First-principles data

AlAgNiTi₃ [I4/mmm]; r2SCAN (remark: doubtful: the cells may be in different spin or electronic states, so their differences needn't come from the stated change); enthalpy of mixing ΔH_mix from the P4/mmm end members Ti₃Ni₂Al and Ti₃Ag₂Al 74.59 meV atom⁻¹